{"compound": "reaction Ir(CH2CHCHCH2)(Cp)* → Ir(Cp)* + CH2CHCHCH2* on Ir(211) precovered with 1.6 (Cp) per nm²", "system": "1.82 nm² surface supercell", "method": "rev-vdW-DF2", "remark": "the barrier may be too high, as the path starts above the reactants' lowest state", "TS Ir···C distance (bond cleavage) [angstrom]": 2.57, "imaginary frequency of the transition state (magnitude, rigid slab) [cm-1]": 99, "net adsorbate charge at the transition state from Bader analysis [e]": 0.02, "change in forward activation energy on including zero-point energy [eV]": -0.02}